{"formula": "ZrHf4S2Se8", "sg": "P3m1", "xc": "mTASK", "calculated max. energy gap near E_F [eV]": 1.165, "calculated gap between the highest occupied and lowest unoccupied levels [eV]": 1.165}
{"formula": "Ti3Pd5", "sg": "P4/mmm", "xc": "LDA", "density of electronic states g(E) within roughly 0.4 eV on either side of the Fermi level [states/eV per atom]": 0.759}
{"formula": "AlInAg2Pd2Zr2", "sg": "P-4m2", "case": "neutral missing indium atom, 32-atom supercell", "xc": "r²SCAN+SOC", "density of electronic states g(E) within roughly 0.4 eV on either side of the Fermi level [states/eV per atom]": 0.470}
{"formula": "MgLa2", "sg": "P4/mmm", "case": "(110) surface, 7.9 Å film", "xc": "HSE06", "remark": "doubtful: it includes the strain energy of another functional's geometry", "surface energy γ [J m⁻²]": 0.76}